Simulation summary

r²SCAN gives MgZn2Al6 in C2/m a C11 of 113 GPa, a C12 of 65.8 GPa, a C13 of 60.4 GPa, a C22 of 113 GPa, a C23 of 67.1 GPa and a C33 of 117 GPa.

r²SCAN predicts that Pd3Cu3Al2 in Pmmm has a C11 of 234 GPa, a C12 of 135 GPa, a C13 of 150 GPa, a C22 of 232 GPa, a C23 of 144 GPa and a C33 of 203 GPa.

r²SCAN predicts that La3Pd4Ga4 in Immm (remark: elastically unstable) has a C44 of 22.7 GPa, a C55 of -1.4 GPa and a C66 of 55.0 GPa.

r²SCAN gives MgIn6Sn in P4/mmm a C11 of 47.9 GPa, a C12 of 41.1 GPa, a C13 of 45.2 GPa, a C33 of 43.7 GPa, a C44 of 5.8 GPa and a C66 of 11.4 GPa.

r²SCAN gives La2FeRhGe4 in Amm2 a C11 of 149 GPa, a C12 of 63.3 GPa, a C13 of 75.1 GPa, a C22 of 154 GPa, a C23 of 59.6 GPa and a C33 of 145 GPa.

r²SCAN predicts that lead sesquioxide in R-3 has a C15 of 4.0 GPa.

r2SCAN+rVV10 gives C10H22O4 in P21/c a C11 of 23.8 GPa, a C12 of 10.2 GPa, a C13 of 9.9 GPa, a C22 of 54.2 GPa, a C23 of 11.4 GPa and a C33 of 23.9 GPa.

r²SCAN gives MgFeGe4 in I4/mcm a C11 of 186 GPa, a C12 of 2.7 GPa, a C13 of 28.0 GPa, a C33 of 89.3 GPa, a C44 of 54.3 GPa and a C66 of 76.7 GPa.